First-principles data

When tetragonal CoCrIr2 (space group P4/mmm, no. 123) is calculated with BLYP (remark: doubtful: it includes the strain energy of another functional's geometry), the energy of mixing from CrIr3 and CrCo3 in the Pm-3m structure is -54.29 meV/atom.